Task: estimate the HSE06 hybrid DFT result for gallium tin oxide (Ga$_{4}$SnO$_{8}$) [C2/m].
Answer: calculated energy gap 4.06 eV

Task: estimate the r2SCAN meta-GGA result for titanium niobium sulfide (TiNb$_{4}$S$_{4}$) [C2/m].
Answer: calculated energy gap 0.00 eV

Task: estimate the r2SCAN+rVV10 result for KZr$_{6}$C$_{4}$Te$_{4}$ [P2/m].
Answer: calculated energy gap 0.00 eV

Task: estimate the r2SCAN meta-GGA result for barium yttrium germanide (BaYGe) [I4/mmm].
Answer: calculated energy gap 0.00 eV

Q: What does HSE06 hybrid DFT give for BiSbSeS$_{2}$ [Pnma]?
A: The calculated energy gap is 1.44 eV.

Task: estimate the HSE06 hybrid DFT result for La2MgGeO6 [R-3].
Answer: calculated energy gap 5.99 eV

Task: estimate the HSE06 hybrid DFT result for Ca$_{2}$LaMg$_{2}$Ge$_{2}$O$_{8}$(AsO$_{4}$) [Ibca].
Answer: calculated energy gap 4.98 eV

Q: What does DD-r2SCANH with spin-orbit coupling give for sodium thallium cadmium telluride (NaTlCd$_{2}$Te$_{4}$) [I-42m]?
A: The calculated energy gap is 1.28 eV.

Q: What does r2SCAN+rVV10 give for Cu$_{2}$Ga$_{3}$ intermetallic [P4/mmm]?
A: The calculated energy gap is 0.00 eV.

Q: What does r2SCANh give for Na$_{2}$BaCuAlSi$_{3}$ [Pmn2$_{1}$]?
A: The calculated energy gap is 0.79 eV.

Task: estimate the r2SCAN meta-GGA result for Tb4Zr2N5 [C2/m] (remark: 4f levels left out).
Answer: calculated energy gap 0.00 eV

Q: What does HSE06 hybrid DFT give for radium barium oxide (Ra$_{7}$Ba$_{25}$O$_{32}$) [P-6m2]?
A: The calculated energy gap is 3.81 eV.